Calculated properties

elementary step C$_2$H$_5$* + O* → C$_2$H$_4$* + OH* on Ru(10$\bar{1}$1) by rev-vdW-DF2 (remark: a lower path, on which other bonds change too, may exist) → length of the breaking C-H bond in the transition state 1.44 angstrom, H–O distance in the transition state, forming bond 1.33 angstrom, magnitude of the imaginary frequency at the transition state in the rigid-slab approximation 1504 cm⁻¹, total net Bader charge of the adsorbed species in the TS geometry -0.95 e, zero-point vibrational energy correction to the forward reaction barrier -0.16 eV